Relaxed structures from a DFT study of Zn on Hf's site near the interface of amorphous HfO2 on amorphous InGaZnO4

They can include metastable forms and reference structures, such as a clean host or a free molecule. Learned potentials proposed many of the starting structures, and made any amorphous part.

A periodic cell (Ga20Hf39In20O160Zn21, charge -2), relaxed in r2SCAN:
260
Lattice="11 0 0 0 11 0 0 0 26.3517" pbc="T T T"
O 7.996 1.481 0.105
O 5.935 8.366 0.177
In 1.67 9.37 0.232
O 4.275 5.787 0.451
O 4.974 0.31 0.63
Ga 0.792 4.351 0.7
O 3.367 8.329 0.689
O 10.342 5.615 0.911
In 9.716 2.102 1.035
Zn 5.029 2.203 1.08
O 0.172 7.987 1.143
Zn 6.933 7.474 1.544
O 7.59 9.852 1.452
O 7.164 5.405 1.602
Zn 7.092 0.675 1.687
In 4.884 9.599 1.781
In 9.612 9.59 1.823
In 1.898 1.032 1.924
O 0.694 10.328 1.87
O 0.657 2.821 1.977
O 1.78 5.36 2.002
Ga 8.944 5.523 2.245
In 3.573 6.682 2.198
O 3.539 2.23 2.346
O 8.707 7.459 2.326
O 6.461 2.407 2.468
Ga 0.596 6.784 2.477
O 9.211 0.883 2.728
O 9.17 3.696 2.713
Zn 6.124 4.257 2.782
O 5.321 7.756 2.804
Zn 2.88 3.888 2.94
O 3.188 10.432 2.855
O 1.937 7.816 3.175
O 5.826 10.851 3.393
O 4.498 4.927 3.493
Ga 1.596 9.622 3.581
Zn 4.239 0.932 3.732
O 10.418 5.962 3.668
Zn 8.017 2.357 3.756
In 0.041 3.87 3.818
O 10.284 9.298 3.918
O 1.213 0.608 4.12
O 7.632 5.968 4.516
In 9.08 7.621 4.514
In 10.173 0.384 4.597
O 1.929 4.06 4.638
In 5.756 7.152 4.737
Ga 6.825 10.373 4.809
O 3.643 6.808 5.013
O 7.247 8.635 5.033
O 6.817 3.191 5.123
O 10.253 2.615 5.241
O 8.164 0.633 5.265
O 3.718 1.743 5.425
O 2.025 9.42 5.466
In 3.638 4.787 5.579
Ga 7.261 4.782 5.873
In 2.002 0.627 6.098
Zn 5.425 2.145 6.072
Ga 2.973 8.01 6.169
O 5.957 0.077 6.326
O 5.634 5.571 6.334
O 9.896 7.525 6.479
O 10.94 10.751 6.517
O 4.725 8.462 6.763
Zn 0.364 8.811 6.756
Ga 10.639 3.063 6.968
Ga 7.721 0.972 7.08
O 8.326 4.903 7.391
O 0.059 4.775 7.478
O 1.795 7.449 7.456
Ga 4.865 10.145 7.474
O 0.993 1.923 7.646
O 3.257 4.485 7.608
Ga 9.743 6.11 7.593
O 6.441 2.218 7.742
Zn 5.561 6.95 7.719
O 3.13 10.734 7.72
O 9.181 2.175 7.777
Zn 1.73 5.62 8.111
O 8.439 10.617 8.117
In 10.387 0.409 8.453
O 7.199 7.258 8.689
In 7.792 3.465 8.914
O 0.581 9.561 8.861
O 5.728 10.396 9.06
Zn 2.038 2.281 9.177
Ga 4.198 4.532 9.271
O 4.508 6.439 9.259
O 10.241 6.695 9.338
In 7.547 9.181 9.261
Ga 2.367 10 9.261
Zn 5.508 1.383 9.442
O 3.94 2.674 9.572
O 6.096 4.476 10.006
O 3.625 8.901 10.012
O 2.402 5.39 10.128
Ga 10.889 8.347 10.082
O 2.168 0.467 10.305
O 7.176 1.966 10.29
O 10.095 0.949 10.426
Ga 3.15 7.135 10.541
O 9.021 3.972 10.578
In 6.327 6.585 10.557
O 9.261 9.046 10.615
Ga 9.633 5.692 10.78
O 1.347 2.759 10.959
O 1.384 7.891 11.073
O 6.475 8.751 11.088
Ga 4.918 9.835 11.096
O 5.073 0.662 11.316
In 8.306 0.635 11.354
Zn 0.658 0.621 11.562
In 3.405 1.834 11.583
O 8.184 6.432 11.622
Zn 6.767 3.331 11.701
Ga 1.712 4.41 11.657
O 0.003 5.215 11.905
O 4.54 6.739 11.878
O 3.503 3.91 12.157
In 9.874 3.217 12.432
O 0.283 9.938 12.539
In 8.579 8.443 12.561
O 4.235 9.413 12.783
O 7.947 2.158 12.878
Ga 4.47 5.226 12.893
Ga 1.065 8.318 12.961
O 7.997 10.485 13.002
O 6.192 4.521 13.129
O 10.802 1.555 13.193
O 2.659 1.009 13.33
O 2.018 6.684 13.44
O 10.393 7.485 13.368
Zn 5.525 8.258 13.494
O 1.19 3.919 13.589
Zn 7.769 5.77 13.707
O 7.216 7.604 13.842
O 9.403 4.59 13.971
Zn 10.339 10.71 13.961
Hf 0.227 5.719 14.134
Zn 3.3 10.319 14.166
Hf 1.457 2.126 14.472
Hf 7.424 0.948 14.602
O 4.274 5.522 14.719
O 1.864 8.858 14.721
O 5.657 2.247 15.06
Hf 2.997 7.143 15.268
O 4.719 8.226 15.325
O 8.989 10.863 15.337
Hf 5.673 4.223 15.405
O 0.702 0.315 15.489
O 7.358 5.169 15.647
O 8.437 2.339 15.682
O 6.106 10.822 15.718
O 2.901 2.626 15.846
O 1.655 5.661 15.818
O 0.094 2.792 15.908
O 10.201 5.996 15.911
O 3.361 10.744 16.061
Hf 9.204 4.241 16.193
Hf 10.012 1.147 16.534
Hf 4.548 1.261 16.544
Hf 1.328 9.741 16.727
Hf 5.871 9.029 16.786
O 7.53 8.001 16.893
O 2.416 7.858 17.129
O 10.823 8.246 17.105
O 5.393 4.265 17.331
Hf 1.79 3.348 17.493
Hf 0.612 6.404 17.453
O 10.903 4.324 17.65
O 10.523 10.594 17.759
O 8.311 4.587 17.94
O 5.111 7.403 17.903
O 5.889 1.479 18.038
Hf 6.755 6.089 18.144
Hf 9.048 8.716 18.111
O 9.331 1.952 18.238
O 3.496 2.276 18.269
O 2.268 10.272 18.356
O 5.119 9.928 18.503
O 7.957 10.358 18.474
O 1.048 1.972 18.645
O 2.126 5.14 18.552
Hf 3.563 8.505 19.032
Hf 5.246 3.213 19.185
O 8.137 7.161 19.177
Hf 9.841 3.727 19.293
O 10.599 6.145 19.296
Hf 9.725 0.367 19.598
Hf 6.343 0.245 19.739
Hf 2.586 0.844 19.716
O 5.851 5.286 19.688
O 1.679 7.775 19.683
O 9.992 9.003 19.923
O 6.876 2.528 20.194
O 4.594 1.282 20.373
Hf 1.391 5.764 20.384
O 8.645 4.733 20.515
O 0.565 0.141 20.594
O 9.798 2.129 20.642
O 4.283 7.582 20.638
O 3.061 9.943 20.612
O 0.411 4.043 20.732
O 8.142 0.139 20.844
O 4.183 3.826 20.806
Hf 9.26 6.633 20.912
Hf 0.787 9.12 21.05
O 2.282 1.987 21.415
O 6.011 9.921 21.409
Hf 4.668 5.731 21.612
O 0.164 7.006 21.728
Hf 7.542 3.562 21.796
O 7.914 7.797 21.797
Hf 0.364 2.223 21.907
O 2.551 5.937 21.985
O 6.505 5.226 22.289
Hf 4.207 9.262 22.288
Hf 7.93 9.734 22.347
Hf 4.16 2.339 22.366
O 10.143 9.485 22.544
O 2.11 8.695 22.576
O 8.952 5.644 22.823
O 4.142 0.256 22.878
O 6.228 2.395 22.917
O 8.985 2.812 23.021
O 5.049 7.414 23.078
O 4.16 4.287 23.227
O 0.635 0.802 23.452
O 0.543 3.407 23.524
Hf 1.516 6.99 23.459
Hf 7.237 6.752 23.586
O 8.635 0.194 23.801
O 7.263 8.771 24.013
Hf 9.743 4.386 24.22
O 3.292 2.119 24.337
Hf 10.389 10.393 24.368
Hf 7.522 1.799 24.508
O 3.967 9.318 24.528
O 0.081 6.019 24.575
O 2.912 6.358 24.699
O 6.217 0.298 24.774
O 5.848 5.918 24.899
O 0.667 8.598 24.855
Hf 4.223 0.273 24.952
Hf 1.221 2.038 25.008
O 8.036 3.782 25.073
Hf 3.917 4.411 25.202
O 8.458 6.494 25.258
Hf 4.543 7.463 25.337
Hf 10.152 7.291 25.849
Zn 7.283 9.714 25.763
O 10.819 0.774 25.91
O 5.407 3.264 25.926
O 10.649 3.343 25.895
O 9.396 9.253 25.874
O 2.196 3.688 26.041
O 2.368 0.409 26.123
Zn 6.806 4.758 26.161

A periodic cell (Ga20Hf39In20O160Zn21, charge -1, net moment 1 μB), relaxed in r2SCAN:
260
Lattice="11 0 0 0 11 0 0 0 26.3517" pbc="T T T"
O 7.976 1.502 0.163
O 5.955 8.323 0.185
In 1.674 9.326 0.237
O 4.314 5.747 0.45
O 4.972 0.329 0.505
Ga 0.829 4.366 0.688
O 3.403 8.321 0.675
O 10.347 5.598 0.89
In 9.727 2.14 1.035
Zn 5.157 2.233 1.063
O 0.181 7.97 1.152
O 7.565 9.851 1.472
Zn 6.931 7.411 1.57
O 7.173 5.371 1.659
Zn 7.254 0.689 1.841
In 4.981 9.59 1.753
In 9.617 9.567 1.834
In 1.905 1.043 1.892
O 0.727 10.313 1.871
O 0.686 2.831 1.963
O 1.805 5.37 1.995
Ga 8.977 5.518 2.237
In 3.612 6.666 2.196
O 3.589 2.224 2.252
O 8.718 7.449 2.311
O 6.488 2.394 2.511
Ga 0.634 6.794 2.498
O 9.242 0.868 2.709
O 9.199 3.688 2.719
O 5.34 7.754 2.815
O 3.258 10.463 2.764
Zn 2.925 3.863 2.918
Zn 6.196 4.242 2.945
O 1.983 7.836 3.154
O 5.851 10.856 3.369
O 4.507 4.918 3.501
Ga 1.696 9.648 3.546
Zn 4.276 0.966 3.689
O 10.44 5.962 3.66
Zn 8.09 2.389 3.837
In 0.075 3.872 3.814
O 10.239 9.298 3.913
O 1.251 0.608 4.09
O 7.629 5.988 4.532
In 9.077 7.62 4.517
In 10.203 0.361 4.589
O 1.964 4.033 4.61
In 5.755 7.189 4.769
Ga 6.841 10.392 4.806
O 3.645 6.816 5.001
O 7.256 8.658 5.032
O 6.791 3.266 5.083
O 8.174 0.675 5.243
O 10.251 2.613 5.22
O 3.744 1.749 5.384
O 2.087 9.453 5.424
In 3.643 4.8 5.577
Ga 7.26 4.822 5.907
In 2.031 0.637 6.083
Zn 5.434 2.165 6.065
Ga 2.983 8.026 6.153
O 5.969 0.095 6.311
O 5.631 5.601 6.349
O 9.902 7.525 6.476
O 10.972 10.743 6.501
O 4.741 8.473 6.744
Zn 0.369 8.809 6.765
Ga 10.646 3.063 6.954
Ga 7.732 0.977 7.08
O 8.338 4.907 7.405
O 1.796 7.462 7.427
O 0.072 4.779 7.45
Ga 4.879 10.157 7.463
O 1.005 1.926 7.623
O 3.261 4.497 7.602
Ga 9.76 6.113 7.594
O 6.458 2.239 7.72
Zn 5.554 6.972 7.74
O 3.142 10.74 7.71
O 9.193 2.176 7.768
Zn 1.735 5.632 8.11
O 8.457 10.605 8.082
In 10.4 0.406 8.441
O 7.201 7.268 8.694
In 7.801 3.467 8.921
O 0.588 9.558 8.852
O 5.744 10.412 9.044
Zn 2.032 2.286 9.171
Ga 4.197 4.537 9.272
O 4.506 6.443 9.27
O 10.257 6.693 9.337
In 7.555 9.192 9.259
Ga 2.375 10.007 9.253
Zn 5.505 1.392 9.438
O 3.939 2.678 9.561
O 6.098 4.478 10.011
O 3.633 8.907 10.003
O 2.396 5.4 10.123
Ga 10.894 8.352 10.084
O 2.161 0.473 10.294
O 7.177 1.964 10.282
O 10.097 0.942 10.412
Ga 3.15 7.143 10.549
O 9.026 3.974 10.581
In 6.33 6.591 10.562
O 9.264 9.046 10.61
Ga 9.633 5.698 10.781
O 1.345 2.763 10.952
O 1.389 7.9 11.078
O 6.477 8.764 11.086
Ga 4.916 9.842 11.098
O 5.065 0.669 11.308
In 8.314 0.643 11.354
Zn 0.654 0.616 11.56
In 3.396 1.839 11.578
O 8.184 6.436 11.623
Zn 6.76 3.334 11.701
Ga 1.705 4.415 11.652
O -0.001 5.22 11.911
O 4.542 6.746 11.887
O 3.497 3.917 12.15
In 9.867 3.225 12.44
O 0.276 9.94 12.545
In 8.575 8.444 12.558
O 4.225 9.415 12.778
O 7.935 2.163 12.878
Ga 4.466 5.226 12.894
Ga 1.056 8.319 12.966
O 8.025 10.492 13.006
O 6.19 4.524 13.138
O 10.785 1.553 13.189
O 2.645 1.009 13.323
O 2.011 6.682 13.444
O 10.387 7.484 13.372
Zn 5.511 8.248 13.481
O 1.175 3.913 13.59
Zn 7.763 5.779 13.717
O 7.208 7.611 13.841
O 9.39 4.593 13.98
Zn 10.303 10.711 13.952
Hf 0.22 5.718 14.136
Zn 3.285 10.318 14.158
Hf 1.44 2.119 14.469
Hf 7.416 0.954 14.605
O 4.263 5.514 14.721
O 1.852 8.852 14.727
O 5.649 2.246 15.056
Hf 2.988 7.134 15.267
O 4.709 8.218 15.316
Hf 5.67 4.223 15.401
O 8.972 10.865 15.352
O 0.681 0.311 15.493
O 8.426 2.343 15.693
O 7.348 5.182 15.669
O 6.094 10.82 15.712
O 2.885 2.618 15.845
O 1.646 5.654 15.825
O 0.085 2.788 15.918
O 10.194 5.997 15.917
O 3.346 10.738 16.055
Hf 9.195 4.245 16.2
Hf 9.999 1.143 16.545
Hf 4.535 1.255 16.53
Hf 1.311 9.735 16.717
Hf 5.859 9.025 16.769
O 7.522 8.004 16.903
O 2.406 7.852 17.13
O 10.811 8.243 17.117
O 5.383 4.262 17.33
Hf 1.776 3.345 17.488
Hf 0.603 6.4 17.454
O 10.892 4.323 17.655
O 10.505 10.591 17.775
O 5.099 7.396 17.896
O 5.876 1.473 18.029
O 8.305 4.584 17.957
Hf 6.748 6.086 18.137
Hf 9.039 8.717 18.119
O 9.326 1.952 18.26
O 3.484 2.269 18.262
O 2.254 10.261 18.349
O 5.102 9.921 18.489
O 7.95 10.363 18.493
O 2.118 5.136 18.556
O 1.039 1.973 18.658
Hf 3.551 8.496 19.006
Hf 5.232 3.204 19.165
O 8.129 7.153 19.182
Hf 9.832 3.733 19.301
O 10.589 6.13 19.312
Hf 9.7 0.371 19.61
Hf 6.329 0.234 19.728
Hf 2.579 0.833 19.693
O 5.841 5.279 19.687
O 1.666 7.77 19.68
O 9.977 8.988 19.943
O 6.847 2.5 20.196
O 4.577 1.267 20.364
Hf 1.384 5.757 20.383
O 8.642 4.723 20.548
O 0.544 0.142 20.601
O 4.271 7.578 20.63
O 3.041 9.928 20.604
O 9.757 2.14 20.683
O 0.421 4.026 20.727
O 4.172 3.812 20.797
O 8.121 0.145 20.861
Hf 9.251 6.638 20.915
Hf 0.789 9.112 21.036
O 2.285 1.957 21.411
O 5.999 9.897 21.383
Hf 4.672 5.716 21.593
O 0.157 7.018 21.738
Hf 7.525 3.521 21.785
O 7.898 7.796 21.808
Hf 0.375 2.203 21.88
O 2.55 5.934 21.985
Hf 4.211 9.215 22.246
Hf 4.15 2.329 22.34
O 6.504 5.191 22.291
Hf 7.918 9.74 22.352
O 2.096 8.694 22.572
O 10.076 9.52 22.574
O 8.954 5.661 22.843
O 4.19 0.228 22.862
O 6.202 2.357 22.958
O 8.884 2.812 23.113
O 5.046 7.384 23.058
O 4.155 4.27 23.216
O 0.581 0.801 23.453
O 0.495 3.398 23.5
Hf 1.518 6.988 23.457
Hf 7.23 6.749 23.573
O 8.504 0.199 23.892
O 7.2 8.779 24.014
Hf 9.737 4.403 24.23
O 3.229 2.087 24.278
Hf 10.317 10.423 24.39
O 3.927 9.279 24.496
Hf 7.463 1.923 24.6
O 0.088 6.015 24.581
O 2.919 6.343 24.705
Hf 4.082 0.242 24.89
O 5.842 5.896 24.885
O 0.639 8.604 24.858
O 6.13 0.286 25.009
Hf 1.181 2.055 24.988
O 8.076 3.82 25.193
Hf 3.948 4.401 25.186
O 8.443 6.529 25.262
Hf 4.544 7.454 25.325
O 5.479 3.197 25.82
Zn 7.335 9.64 25.794
O 10.793 0.798 25.92
O 10.675 3.359 25.89
Hf 10.155 7.281 25.857
O 9.389 9.253 25.915
O 2.221 3.681 26.017
O 2.336 0.381 26.093
Zn 6.783 4.81 26.208

A periodic cell (Ga20Hf39In20O160Zn21), relaxed in r2SCAN:
260
Lattice="11 0 0 0 11 0 0 0 26.3517" pbc="T T T"
O 7.865 1.577 0.182
O 5.923 8.443 0.287
In 1.564 9.396 0.267
O 4.226 5.832 0.443
O 8.492 9.748 0.386
O 4.986 0.311 0.646
Ga 0.688 4.373 0.736
O 3.283 8.359 0.716
O 10.196 5.596 0.931
In 9.665 2.055 1.054
Zn 4.876 2.244 1.094
O 0.009 8.027 1.269
Zn 6.914 0.666 1.523
Zn 6.755 7.34 1.645
O 7.054 5.314 1.721
In 4.776 9.571 1.81
In 1.823 1.077 2.014
O 0.546 2.833 1.996
O 1.658 5.432 2.011
O 0.785 10.286 2.039
In 3.508 6.622 2.217
In 9.624 9.57 2.155
O 3.401 2.325 2.333
Ga 8.842 5.545 2.318
O 8.521 7.531 2.426
Ga 0.546 6.855 2.618
O 9.035 3.649 2.719
O 9.223 0.786 2.788
O 6.098 2.085 2.765
O 6.686 10.213 2.76
O 5.177 7.722 2.881
Zn 2.746 3.961 3.004
Zn 6.106 4.098 3.026
O 3.386 10.592 3.028
O 1.945 7.868 3.228
O 4.425 4.893 3.489
O 10.285 5.981 3.681
Ga 1.83 9.696 3.686
Zn 4.343 1.235 3.773
Zn 8.005 2.219 3.775
In 10.876 3.855 3.84
O 1.236 0.637 4.194
O 10.063 9.306 4.16
O 1.727 4.092 4.642
O 7.511 5.968 4.565
Ga 6.827 10.277 4.58
In 8.879 7.611 4.671
In 10.156 0.383 4.776
In 5.564 7.046 4.813
O 6.814 3.276 4.949
O 3.477 6.579 5.133
O 7.04 8.584 5.216
O 10.094 2.58 5.264
O 5.31 0.072 5.378
O 8.033 0.496 5.404
O 3.706 2.248 5.485
O 2.111 9.438 5.524
In 3.513 4.52 5.685
Ga 7.209 4.765 5.923
Zn 5.559 2.119 5.96
In 2.055 0.75 6.144
Ga 2.862 7.89 6.192
O 5.546 5.429 6.422
O 9.816 7.561 6.569
O 0.055 10.824 6.603
O 4.643 8.367 6.702
Zn 0.289 8.868 6.862
Ga 10.558 3.091 6.976
Ga 4.861 10.164 6.971
Ga 7.808 0.775 7.283
O 8.337 4.827 7.374
O 0.005 4.795 7.48
O 1.689 7.471 7.511
O 1.014 2.032 7.604
O 6.54 2.159 7.594
Ga 9.68 6.121 7.656
Zn 5.594 6.949 7.7
O 3.273 10.845 7.686
O 3.073 4.41 7.758
O 9.229 2.127 7.878
O 6.232 10.579 8.112
Zn 1.626 5.684 8.223
O 8.805 10.54 8.213
In 10.62 0.532 8.629
O 7.29 7.172 8.61
Zn 2.165 2.813 8.893
In 7.798 3.421 8.917
O 0.662 9.575 8.868
In 7.667 9.116 9.085
Zn 5.511 1.28 9.208
O 4.548 6.434 9.226
Ga 2.477 10.046 9.212
Ga 4.276 4.556 9.312
O 10.308 6.676 9.374
O 4.061 2.677 9.472
O 6.16 4.492 9.994
O 3.707 8.907 9.962
O 2.409 5.465 10.144
Ga 10.959 8.36 10.086
O 7.109 1.899 10.236
O 2.045 0.412 10.294
In 6.388 6.615 10.534
Ga 3.196 7.154 10.527
O 10.067 1.06 10.58
O 8.987 3.973 10.591
O 9.312 9.029 10.604
O 1.459 2.844 10.738
Ga 9.674 5.671 10.812
O 6.492 8.828 10.826
O 4.933 0.482 10.914
O 1.456 7.943 11.097
Ga 4.906 9.703 11.208
In 8.223 0.552 11.317
In 3.349 1.792 11.363
Zn 0.646 0.502 11.612
Ga 1.785 4.402 11.632
O 8.227 6.458 11.613
Zn 6.771 3.326 11.665
O 4.599 6.769 11.824
O 0.043 5.131 11.906
O 3.618 3.912 12.021
In 9.863 3.117 12.361
In 8.731 8.453 12.569
O 0.191 9.851 12.583
O 7.922 2.108 12.843
Ga 4.516 5.247 12.839
O 4.424 9.43 12.936
Ga 1.106 8.273 12.98
O 7.893 10.439 12.993
O 6.234 4.526 13.108
O 2.733 1.016 13.234
O 10.887 1.551 13.21
O 2.091 6.664 13.439
O 10.467 7.393 13.361
O 1.357 3.888 13.553
Zn 7.835 5.745 13.651
O 7.373 7.608 13.84
Zn 5.731 8.398 13.801
O 9.476 4.518 13.94
Zn 10.377 10.722 14.011
Hf 0.311 5.643 14.107
Zn 3.321 10.356 14.182
Hf 1.549 2.111 14.441
Hf 7.421 0.935 14.589
O 4.331 5.543 14.674
O 1.933 8.858 14.701
O 5.683 2.242 15.075
Hf 3.08 7.154 15.271
O 8.988 10.867 15.325
Hf 5.7 4.225 15.379
O 0.71 0.294 15.493
O 4.8 8.232 15.5
O 7.408 5.126 15.585
O 8.479 2.333 15.659
O 6.091 10.812 15.723
O 1.732 5.652 15.821
O 2.96 2.625 15.851
O 0.177 2.79 15.895
O 10.266 5.958 15.876
Hf 9.219 4.245 16.149
O 3.301 10.784 16.073
Hf 4.565 1.242 16.548
Hf 10.027 1.169 16.512
Hf 1.345 9.721 16.71
O 7.569 7.806 16.89
Hf 6.037 9.101 16.983
O 2.448 7.852 17.138
O 10.841 8.227 17.077
O 5.442 4.349 17.328
Hf 0.64 6.385 17.413
Hf 1.795 3.324 17.475
O 10.913 4.306 17.66
O 10.41 10.572 17.733
O 8.333 4.593 17.931
O 5.923 1.543 18.036
Hf 6.787 6.096 18.143
O 5.196 7.514 18.061
Hf 9.048 8.664 18.085
O 9.329 1.927 18.244
O 3.505 2.289 18.283
O 7.598 10.079 18.26
O 2.18 10.25 18.392
O 4.953 10.075 18.511
O 1.04 1.921 18.624
O 2.139 5.12 18.555
Hf 3.566 8.53 19.034
Hf 5.248 3.268 19.178
O 8.173 7.155 19.22
Hf 9.818 3.719 19.27
O 10.623 6.175 19.294
Hf 9.871 0.379 19.598
Hf 6.312 0.284 19.683
Hf 2.612 0.845 19.706
O 5.857 5.309 19.72
O 1.709 7.772 19.704
O 10.031 9.084 19.872
O 6.866 2.56 20.209
O 4.601 1.308 20.393
Hf 1.398 5.766 20.356
O 8.662 4.737 20.532
O 8.169 0.067 20.645
O 0.625 0.178 20.639
O 3.033 9.951 20.643
O 9.819 2.128 20.661
O 0.402 4.061 20.728
O 4.281 7.639 20.695
O 4.188 3.857 20.821
Hf 9.273 6.631 20.917
Hf 0.84 9.126 21.024
O 2.3 2.034 21.39
O 6.008 9.985 21.431
Hf 4.654 5.769 21.613
O 0.159 7.046 21.736
Hf 7.505 3.617 21.788
O 7.937 7.825 21.797
Hf 0.4 2.28 21.885
O 2.53 5.954 21.992
O 6.483 5.272 22.318
Hf 4.21 9.28 22.297
Hf 7.933 9.767 22.267
Hf 4.143 2.376 22.364
O 10.142 9.557 22.487
O 2.095 8.719 22.627
O 4.072 0.293 22.902
O 6.207 2.438 22.94
O 8.935 5.668 22.852
O 8.913 2.84 23.044
O 5.037 7.438 23.119
O 4.143 4.314 23.25
Hf 1.483 6.999 23.446
O 0.652 0.854 23.46
O 0.496 3.43 23.541
Hf 7.212 6.792 23.588
O 8.594 0.227 23.804
O 7.238 8.824 23.954
Hf 9.706 4.394 24.228
Hf 10.403 10.473 24.259
O 3.229 2.178 24.366
Hf 7.49 1.877 24.49
O 0.079 6 24.635
O 3.996 9.353 24.566
O 2.896 6.395 24.697
O 6.122 0.415 24.755
O 0.579 8.611 24.893
Hf 4.124 0.324 24.955
Hf 1.17 2.089 25.048
O 5.859 5.984 24.962
O 7.993 3.823 25.113
Hf 3.842 4.432 25.211
O 8.421 6.581 25.274
Hf 4.503 7.474 25.366
Zn 6.865 9.794 25.545
O 9.496 9.264 25.797
O 10.773 0.773 25.927
O 10.583 3.338 25.914
Hf 10.129 7.216 25.911
O 5.333 3.304 25.984
O 2.116 3.743 26.073
O 2.324 0.436 26.184
Zn 6.74 4.763 26.224
